MgFeB<sub>4</sub> (Pbam, #55) was studied in r2SCAN, where its average net Bader charge per Mg atom equals 1.72 e, its average net Bader charge per Fe atom equals 0.49 e and its average net Bader charge per B atom equals -0.55 e.
Within r2SCAN+rVV10 shifted to the HSE06 gap, C<sub>16</sub>H<sub>12</sub>N<sub>6</sub>O<sub>2</sub> (P2<sub>1</sub>/c, #14) is found to have a RI at 589 nm (32° from the c axis) of 1.77, an index of refraction along b at a wavelength of 589 nm of 1.83 and a principal refractive index at 589 nm (50° from a) of 1.93.